When the gas-phase ligand exchange MoH2(EtCp)2 + Al(CH3)3 → MoH(EtCp)2(CH3) + AlH(CH3)2 is calculated with ωB97X-D3(BJ), the Mo-H distance (reacting bond in the first reactant) is 1.67 Å, the Mo-H Mayer bond order (reacting bond in the first reactant) is 0.84, the Hirshfeld charge on the Mo in the first reactant is 0.35 e, the Al-C distance (reacting bond in the second reactant) is 1.96 Å, the Al-C Mayer bond order (reacting bond in the second reactant) is 1.05 and the Hirshfeld charge on the Al in the second reactant is 0.59 e.